DFT results

| Compound | Case | Theory | Shortest bond length Al-O [Å] | Longest bond length Al-O [Å] |
|---|---|---|---|---|
| hydroxylated α-Al2O3(1-102), with 4.1 terminal OH and 4.1 bridging OH per nm² | surface Al atom (bonded to 5 O; 1.8 Å below the surface's top heavy atom; one of 5 alike) | r2SCAN+rVV10 | 1.77 | 1.93 |